Calculated properties

r²SCAN+rVV10 run on SiH2Me2 adsorbed on hydroxylated α-Al2O3(0001), with 15.3 bridging OH per nm², coverage 0.73 per nm², intact finished: total Bader charge summed over the adsorbate atoms, net of nuclear charge = 0.01 e, VL shift upon adsorption = 0.14 eV
rev-vdW-DF2 run on NH2NH adsorbed on Ru(0001) precovered with 6.9 Cl per nm², 1.02 nm² cell finished: q_Bader(ads) = -0.15 e, ΔΦ_ads = -0.27 eV, highest harmonic vibrational frequency of the adsorbate = 3325 cm⁻¹
rev-vdW-DF2 run on surface-bound SiHCH3 on (210)-oriented TiSi (silicon termination, axial lengths b < c < a) finished: q_Bader(ads) = -0.31 e, adsorption-induced work function change at a coverage of one adsorbate per 0.97 nm² = -0.37 eV, highest harmonic vibrational frequency of the adsorbate = 3038 cm⁻¹
rev-vdW-DF2 run on CHCHCHCC adsorbed on Si-terminated CoSi2(111) with 16.1 × 10¹⁴ atoms/cm² of predeposited Si, simulation cell of 1.12 nm² in the surface plane finished: q_Bader(ads) = -3.07 e, ΔΦ_ads = -0.61 eV, highest harmonic vibrational frequency of the adsorbate = 3074 cm⁻¹
rev-vdW-DF2 run on chain-C6 adsorbed on Al/Ir-terminated IrAl(110), chain-C6: a chain of bare carbon atoms finished: q_Bader(ads) = -1.57 e, adsorption-induced work function change at a coverage of one adsorbate per 1.02 nm² = 0.01 eV, highest harmonic vibrational frequency of the adsorbate = 1920 cm⁻¹
r²SCAN+rVV10 run on O adatom on clean rutile GeO2(110), θ = 0.93 nm⁻² finished: total Bader charge summed over the adsorbate atoms, net of nuclear charge = -0.53 e, VL shift upon adsorption = 0.07 eV, magnitude of the net Hirshfeld spin moment on the adsorbate = 0.00 μB
rev-vdW-DF2 run on CNH2(ads) on TiN(100) with N/Ti termination finished: q_Bader(ads) = 0.03 e, adsorption-induced work function change at a coverage of one adsorbate per 1.07 nm² = -0.30 eV, highest harmonic vibrational frequency of the adsorbate = 3479 cm⁻¹
r²SCAN+rVV10 run on SiMe3(NMe2) adsorbed on fluorinated monoclinic ZrO2(-111), with 18.0 F per nm², coverage 0.75 per nm², intact (remark: the surface is metastable, as it has a lower form; a bond of the surface opens) finished: total Bader charge summed over the adsorbate atoms, net of nuclear charge = 0.20 e, VL shift upon adsorption = -1.35 eV
rev-vdW-DF2 run on NH3* on CO-precovered Mo(110), 12.5 CO nm⁻², simulation cell of 1.12 nm² in the surface plane finished: q_Bader(ads) = 0.16 e, ΔΦ_ads = -0.06 eV, highest harmonic vibrational frequency of the adsorbate = 3413 cm⁻¹
rev-vdW-DF2 run on CH2C(C)NCHC* on Ni(111) finished: q_Bader(ads) = -1.01 e, adsorption-induced work function change at a coverage of one adsorbate per 0.85 nm² = -0.35 eV, highest harmonic vibrational frequency of the adsorbate = 3004 cm⁻¹
rev-vdW-DF2 run on Ir(CH3C(O)CC(CH3)O)(acac)2 adsorbed on Ir(111) precovered with 15.5 Si per nm², 1.61 nm² cell, acac: acetylacetonate (remark: an adsorbed state may be short-lived) finished: q_Bader(ads) = -6.51 e, ΔΦ_ads = -1.58 eV, highest harmonic vibrational frequency of the adsorbate = 3085 cm⁻¹
rev-vdW-DF2 run on CH3C(CH2)CH2(ads) on Al3Sc(111) with Al/Sc termination finished: q_Bader(ads) = -0.74 e, adsorption-induced work function change at a coverage of one adsorbate per 1.16 nm² = -0.44 eV, highest harmonic vibrational frequency of the adsorbate = 3125 cm⁻¹
rev-vdW-DF2 run on Al(C2H5)(CH3) adsorbed on the Al-terminated Al3Ti(110) surface (remark: some starts fell apart, so it may be short-lived) finished: q_Bader(ads) = -0.09 e, adsorption-induced work function change at a coverage of one adsorbate per 1.4 nm² = 0.08 eV, highest harmonic vibrational frequency of the adsorbate = 2994 cm⁻¹
r²SCAN+rVV10 run on HCl adsorbed on monolayer MoSe2 (freestanding), coverage 0.66 × 10¹⁴ cm⁻², molecular state finished: total Bader charge summed over the adsorbate atoms, net of nuclear charge = -0.03 e, VL shift upon adsorption = 0.25 eV
rev-vdW-DF2 run on SiH2F(ads) on Ti5Si3(0001) with Si/Ti termination (remark: the program warned about an electronic state) finished: q_Bader(ads) = -0.78 e, adsorption-induced work function change at a coverage of one adsorbate per 1.44 nm² = 0.24 eV, highest harmonic vibrational frequency of the adsorbate = 1649 cm⁻¹
rev-vdW-DF2 run on Al(C2H5)F(ads) on RhAl(110) with Al/Rh termination finished: q_Bader(ads) = 0.36 e, adsorption-induced work function change at a coverage of one adsorbate per 1.01 nm² = -0.14 eV, highest harmonic vibrational frequency of the adsorbate = 2975 cm⁻¹
rev-vdW-DF2 run on CH3NH* on Co(0001) finished: q_Bader(ads) = -0.36 e, adsorption-induced work function change at a coverage of one adsorbate per 0.85 nm² = -0.69 eV, highest harmonic vibrational frequency of the adsorbate = 3307 cm⁻¹
rev-vdW-DF2 run on CH2CH* on CH-precovered Rh(111), 4.0 CH nm⁻², simulation cell of 1.01 nm² in the surface plane finished: q_Bader(ads) = -0.19 e, ΔΦ_ads = -0.23 eV, highest harmonic vibrational frequency of the adsorbate = 2978 cm⁻¹
r²SCAN+rVV10 run on SiH3(NiPr2) adsorbed on hydroxylated monoclinic HfO2(-111), with 2.3 terminal OH, 2.3 bridging OH and 2.3 H2O per nm², coverage 0.76 per nm², intact finished: total Bader charge summed over the adsorbate atoms, net of nuclear charge = 0.04 e, VL shift upon adsorption = -0.46 eV
r²SCAN+rVV10 run on H2O adsorbed on silanol-terminated α-cristobalite SiO2(101), 4.9 single (non-geminal) silanols per nm², coverage 0.61 × 10¹⁴ cm⁻², molecular state finished: total Bader charge summed over the adsorbate atoms, net of nuclear charge = 0.02 e, VL shift upon adsorption = -0.32 eV
rev-vdW-DF2 run on CC(O)O* on Cu(111) finished: q_Bader(ads) = -1.04 e, adsorption-induced work function change at a coverage of one adsorbate per 0.9 nm² = 1.28 eV, highest harmonic vibrational frequency of the adsorbate = 1587 cm⁻¹
r²SCAN+rVV10 run on SiH4 on bare Ge(111)-(2×2) featuring adatoms and rest atoms, coverage 0.60 × 10¹⁴ cm⁻², molecular state finished: total Bader charge summed over the adsorbate atoms, net of nuclear charge = -0.03 e, VL shift upon adsorption = -0.02 eV
r²SCAN+rVV10 run on CoCp2 adsorbed on bare C54-TiSi2(001), coverage 0.64 × 10¹⁴ cm⁻², molecular state (remark: partly dissociated, with a bond stretched by over 18%; the thin slab distorts; the surface is metastable, as it has a lower form) finished: total Bader charge summed over the adsorbate atoms, net of nuclear charge = -1.49 e, change in work function on adsorption (ΔΦ) = -0.09 eV, magnitude of the net Hirshfeld spin moment on the adsorbate = 0.00 μB
r²SCAN+rVV10 run on WCl5 adsorbed on β-Si3N4(0001) with 6.0 F and 6.0 NH per nm², coverage 0.67 per nm², intact finished: total Bader charge summed over the adsorbate atoms, net of nuclear charge = 0.01 e, VL shift upon adsorption = 0.28 eV, magnitude of the net Hirshfeld spin moment on the adsorbate = 0.98 μB
rev-vdW-DF2 run on CoH(PF3)3(ads) on CoSi(100) with Co/Si termination finished: q_Bader(ads) = -0.54 e, adsorption-induced work function change at a coverage of one adsorbate per 1.56 nm² = 0.56 eV, highest harmonic vibrational frequency of the adsorbate = 1324 cm⁻¹
r²SCAN+rVV10 run on atomic sulfur on hydrogen-terminated silicon (100) (2×1) with one hydrogen per dimer atom, θ = 0.85 nm⁻² (remark: a bond of the surface opens) finished: total Bader charge summed over the adsorbate atoms, net of nuclear charge = -1.36 e, VL shift upon adsorption = 0.18 eV, magnitude of the net Hirshfeld spin moment on the adsorbate = 0.00 μB
rev-vdW-DF2 run on Ta(N(CH3)2)(NH2) adsorbed on N-terminated ε-TaN(10-11) finished: q_Bader(ads) = -0.22 e, adsorption-induced work function change at a coverage of one adsorbate per 1.12 nm² = -1.07 eV, highest harmonic vibrational frequency of the adsorbate = 3424 cm⁻¹
r²SCAN+rVV10 run on GaCl3(ads) on bare β-phase Ga2O3(010), coverage 0.73 × 10¹⁴ cm⁻², molecular state (remark: the surface is metastable, as it has a lower form; at best metastable, as a reacted form is lower in r2SCAN+rVV10) finished: total Bader charge summed over the adsorbate atoms, net of nuclear charge = 0.06 e, VL shift upon adsorption = 0.00 eV
rev-vdW-DF2 run on SiI2OH adsorbed on Si-terminated Mo3Si(110) finished: q_Bader(ads) = -0.33 e, adsorption-induced work function change at a coverage of one adsorbate per 1.35 nm² = -0.25 eV, highest harmonic vibrational frequency of the adsorbate = 3715 cm⁻¹
rev-vdW-DF2 run on PH2/PtSi(011), Si-terminated, axes b < a < c finished: q_Bader(ads) = -0.37 e, adsorption-induced work function change at a coverage of one adsorbate per 1.58 nm² = -0.07 eV, highest harmonic vibrational frequency of the adsorbate = 2294 cm⁻¹
rev-vdW-DF2 run on PH2 adsorbed on Si-terminated t-MoSi2(112) finished: q_Bader(ads) = -0.41 e, adsorption-induced work function change at a coverage of one adsorbate per 1.24 nm² = 0.05 eV, highest harmonic vibrational frequency of the adsorbate = 2292 cm⁻¹
rev-vdW-DF2 run on Rh(CH2CHCH2)2(CH2CCH2)/RhSi(011) (MnP-type, Si-terminated, axes b < a < c) finished: q_Bader(ads) = -2.06 e, adsorption-induced work function change at a coverage of one adsorbate per 1.58 nm² = -0.56 eV, highest harmonic vibrational frequency of the adsorbate = 3138 cm⁻¹